FeSi-type CoSi by hybrid DFT (HSE06) -> average volume per atom 10.4 Å3/atom
Cu2ZnGeTe3Se (space group P1), P1-type order, 42% pairs of dissimilar atoms by hybrid DFT (HSE06) (remark: doubtful: it includes the strain energy of another functional's geometry) -> E − E(Cm order, 50% unlike pairs) 2.467 meV atom⁻¹
Rb2CoF4 (space group I4/mmm), -2% uniaxial strain along [110] by DFT (r2SCAN) -> average volume per atom 16.4 Å3/atom
Y4Si3 (space group I-43d), under 1.5 GPa by DFT (r2SCAN) -> reflectance (589 nm) 48.02 %, real part of the complex refractive index at 589 nm 2.908, absorption index k at 589 nm 2.665, real part of the complex refractive index at 193 nm 1.772, absorption index k at 193 nm 2.067
HfNi2Ru4Zn (space group Amm2), (001) in-plane biaxial strain of -2.25%, no out-of-plane cell relaxation by r2SCAN+rVV10 -> calculated E_gap 0.00 eV
In2S (space group C2/m) by DFT (PBEsol) -> E_f -0.28 eV per atom
Hf4Ni3Zn (space group P4/mmm) by mBEEF -> calculated E_gap 0.00 eV
KO3I (space group P21/m) by HSE06@PBE -> calculated smallest direct gap 4.093 eV; vs expt.: KO3I (P1): optical gap 4.02 eV (single crystal, 298 K, optical absorption edge)
Li2NbVS4 (space group P-6m2) by RPA@r2SCAN (remark: doubtful: it includes the strain energy of another functional's geometry) -> E_f -1.47 eV per atom
Ruddlesden-Popper Ba2SnO4 (space group I4/mmm), shear strain of +3% between the [110] and [001] directions by DSH (remark: doubtful: differences from other cells or methods may come from unequal k-meshes, smearings or other settings) -> calculated E_gap 5.63 eV
Al6N2P3As (space group P3m1), under 2 GPa by B3LYP -> calculated smallest direct gap 0.745 eV
tetragonal BaTiO3 (space group P4mm), +5.4% shear strain between [100] and [001] by hybrid DFT (HSE06) -> calculated smallest direct gap 4.086 eV, median photon energy of the optical transitions 9.382 eV, strain energy per atom 10.76 meV atom⁻¹, shear stress τ 5.573 GPa; vs expt.: unstrained BaTiO3 (P4mm): smallest direct gap 3.05 eV (298 K, optical absorption)
RbKCdO2 (space group I4mm) by mBEEF -> calculated smallest direct gap 2.150 eV
Si5Se7 (space group C2/m) by DFT (PBEsol) (remark: doubtful: the average over energy may be far from the value at the Fermi level itself, and can even change the other way) -> average DOS within approximately ±0.4 eV of the Fermi level 0.302 states/eV per atom
MgV2F12 (space group I-42d) by DFT (r2SCAN) -> largest atomic spin magnetic moment 0.000 μ_B
S (space group P3221), at 0.5 GPa by DFT (LDA) -> calculated smallest direct gap 2.204 eV